La4InGa3 (R-3m), (11-20) surface, 8.0 Å film | HSE (remark: doubtful: the cell's symmetry or starting geometry may have kept it from a lower structure) | vacuum work function 3.3 eV
MnCr2TaO8 (Cmmm), (010) surface, 9.6 Å film | r²SCAN (remark: not the ground state) | vacuum work function 6.5 eV
VTaCSe2 (P3m1), 2D form, 1 layer | rVV10 (remark: doubtful) | vacuum work function 4.9 eV
Sc3Pd2 (P4/mbm), (100) surface, 7.3 Å film | MS1 | vacuum work function 3.6 eV
La5FeAg2, (010) film, about 12 Å thick (on the ordered crystal's own axes) | GGA-PBEsol | vacuum work function 3.1 eV
(110) Ti3MoN2 surface (C2/m), 11.3 Å film | GGA-PBEsol | vacuum work function 3.4 eV
SrPd2Al (P63/mmc), (10-10) surface, 11.3 Å film | GAM | vacuum work function 3.4 eV
TiPt8 (I4/mmm), (100) surface, 4.1 Å film | HSE | vacuum work function 5.3 eV
(11-20) La2CoCuO6 surface (R-3), 5.5 Å film | r²SCAN | vacuum work function 5.4 eV
(001) Ba3Sr surface (Cmcm), 10.3 Å film | GGA-PBEsol | vacuum work function 2.5 eV
MoIr, film, in (110) orientation,, about 10 Å thick ({100} on the underlying cubic axes), with Cu for the outermost Ir | vdW-DF-cx | vacuum work function 4.3 eV
Ca3Mg2Zn2, film, in (100) orientation,, about 11 Å thick (on the ordered crystal's own axes) | GGA-PBEsol | vacuum work function 3.2 eV
CoNi5 (P2/m), (001) surface, 6.0 Å film | GGA-PBEsol | vacuum work function 5.1 eV
(10-11) Pd2NiGe4 surface (R-3m), 9.9 Å film | GGA-PBEsol | vacuum work function 4.6 eV
Ba5Sr4Mg (P4/mmm), (101) surface, 12.9 Å film | r2SCAN+SOC | vacuum work function 2.4 eV
(010) Y3GeTe2 surface (C2/m), 19.0 Å film | AM05 | vacuum work function 3.1 eV